DFT results

## ScTl₂P₂S₇ [C2]
r²SCAN+rVV10 results
volume: 24.1 Å³ per atom

## UNiNaS₃ [Cmcm]
DFT (r2SCAN) results
volume: 20.8 Å³ per atom

## LaSc4In5 [P4/mmm]
DFT (r2SCAN) results
volume: 23.9 Å³ per atom

## GaZnAgPd [F4̄3m]
DFT (r2SCAN) results
volume: 15.0 Å³ per atom

## RhZr₂ [I4/mmm]
DFT (r2SCAN) results
volume: 19.3 Å³ per atom

## CaAgK₂F₆ [P4/mmm]
DFT (r2SCAN) results
volume: 16.8 Å³ per atom

## C₁₆H₁₈O₄ [P1̄]
r²SCAN+rVV10 results
volume: 7.8 Å³ per atom

## PuCaLi₂S₄ [I4̄m2]
DFT (r2SCAN) results
volume: 20.9 Å³ per atom

## Mn₃GeN [Pm3̄m]
DFT (r2SCAN) results
volume: 12.8 Å³ per atom

## FePuH₄ [Cmcm]
DFT (r2SCAN) results
volume: 8.9 Å³ per atom

## AmLiRb₂Br₆ [Fm3̄m]
r²SCAN+rVV10 results
volume: 33.1 Å³ per atom

## Al₂PdCr [P4/mmm]
DFT (r2SCAN) results
volume: 14.4 Å³ per atom